Computed values

Formula, Space group, Method, Mean shortest distance from P to any other atom [angstrom]
Al4B4As5PSb2, P1, DFT-PBEsol, 2.044